DFT results

[r²SCAN] O-vacancy defect with NH added, near the a-SiO2/a-InGaZnO4 heterointerface, d_int = 1.6 Å (in a-SiO2, from interface #1) (remark: one site in one model; not checked against measurements): passivation energy relative to N2 and H2 molecular reservoirs (negative = exothermic), EF at midgap of amorphous InGaZnO4 = -0.63 eV, passivation energy, NH3 in and H2 out, exothermic < 0, Fermi level at amorphous InGaZnO4 mid-gap = 0.36 eV
[HISS] an O vacancy with added NH near the interface of SiO2 on Si(001) (model 2), 5.2 Å into the amorphous SiO2 from interface 1 (remark: one site in one model; not checked against measurements): passivation reaction energy (negative = exothermic) with N2 and H2 molecules as reservoirs, EF at mid-gap of Si = -3.69 eV, passivation energy E_pass (NH3 in, H2 out, negative = exothermic) at midgap Fermi level of Si = -2.47 eV
[r2SCAN+rVV10] V_O with NH added near the interface between amorphous HfO2 and monolayer WSe2, d_int = 2.0 Å (in a-HfO2, from interface #1) (remark: one site in one model; the defect moves or rebonds away from this site; includes a wider rearrangement of the stack; a lower structure may be missing; not checked against measurements): passivation reaction energy (negative if exothermic) exchanging atoms with N2 molecules and H2 molecules (Fermi level at mid-gap of monolayer WSe2) = -2.42 eV, passivation reaction energy (negative if exothermic) from NH3, releasing H2 (Fermi level at mid-gap of monolayer WSe2) = -1.43 eV